First-principles data

DFT (LDA) gives the Ruddlesden–Popper (RP) compound Sr₅Zr₄O₁₃ (stress-free, space group Cmc21, the ideal Ruddlesden-Popper cell's axes a ≤ b, single domain at 0 K and fixed strain) (remark: not checked against measurements) an εs along a of 30.3, a b-axis static k value of 30.3 and a static permittivity εc of 23.0.